Calculated properties

At the GGA-PBE level, CoNiSi$_{4}$ (space group No. 166) shows a lattice constant a of 3.804 Å, a lattice constant c of 18.66 Å, a density of 4.899 g/cm³, a mean distance to the nearest neighbour of 2.311 Å and a shortest distance between two atoms of 2.295 Å. At the PBE+D3(BJ) level, ReWS$_{2}$Se$_{2}$ (space group No. 187) shows a lattice constant a of 3.153 Å, a lattice constant c of 12.66 Å, a density of 9.018 g/cm³, a mean distance to the nearest neighbour of 2.473 Å, a mean distance from W to its 6 nearest neighbours of 2.410 Å and a mean distance from Re to its 6 nearest neighbours of 2.537 Å. At the GGA-PBEsol level, a two-dimensional crystal of germanium dibromide (GeBr$_{2}$) shows a lattice constant a of 3.970 Å, a mean distance to the nearest neighbour of 2.796 Å, a height between the outermost atoms of 3.201 Å and a mean distance from Br to its 3 nearest neighbours of 2.796 Å. At the GGA-PBE level, GaAl2As2P (space group Cm) shows a lattice constant a of 13.27 Å, a lattice constant b of 4.002 Å, a lattice constant c of 5.654 Å, a density of 3.724 g/cm³, a mean distance to the nearest neighbour of 2.420 Å and a β of the conventional cell of 115.2 °. According to GGA-PBEsol, Zn substituting for Cd (site 6 of 6) in Cd6S3SeTe2 (space group P3m1) (1 in 18) has a lattice constant a of 4.277 Å, a lattice constant c of 21.10 Å, a mean distance from the doped site to its 4 nearest neighbours of 2.435 Å and a change in volume per atom of -1.236 %. According to LDA, HfZr$_{4}$CN$_{4}$ (space group No. 12) has a lattice constant a of 5.563 Å, a lattice constant b of 3.212 Å and a lattice constant c of 13.25 Å. At the PBE+D3(BJ) level, Bi$_\text{Se}$ (site 2 of 5) in PtSSe (space group No. 156) (x_Bi = 20%) shows a lattice constant a of 3.688 Å, a lattice constant c of 24.05 Å, a mean distance from the doped site to its 3 nearest neighbours of 2.758 Å and a change in volume per atom of 2.489 %. According to GGA-PBE, N$_\text{O}$ (next to 3 Ca and 3 Sr) in Sr$_{2}$CaO$_{3}$ (space group No. 164) (-2.4% biaxial strain in the (0001) plane (cubic {111}), 1 in 12 substituted) has a lattice constant a of 3.508 Å, a lattice constant c of 9.008 Å, a mean distance from the doped site to its 6 nearest neighbours of 2.535 Å and a change in volume per atom of 0.729 %.